DFT results

We ran HSE06 on the (112̄0) surface plane of Ga1 In2 P1 Sb2 (P3m1) (film thickness 8.7 Å) and found that its electron affinity χ is 3.7 eV.
We ran vdW-DF-cx on the point defect Sb_Nb in Nb4 O5 (P4₂/nmc) (substitution level 1/16) (remark: doubtful: it includes the strain energy of another functional's geometry) and found that its substitutional energy is 3.9 eV.